Compound & Case & Theory & Remark & VRH bulk modulus [GPa] & Isotropic aggregate shear modulus, (G_V + G_R)/2 [GPa] \\
\hline
Hf0.5Zr0.5O2:(La,Cl) in the polar Pca2₁ phase, 6.25% cation-site La and 3.12% anion-site Cl & fully relaxed, single Hf15Zr15La2O62Cl2 SQS & DFT-LDA & not checked against measurements & 207 & 102 \\
monoclinic (P21/c) HfO2 with La on 3.12% of the cation sites and V on 3.12% of the cation sites & stress-free, one quasi-random Hf30LaVO64 cell & r²SCAN+rVV10 & not checked against measurements & 162 & 91 \\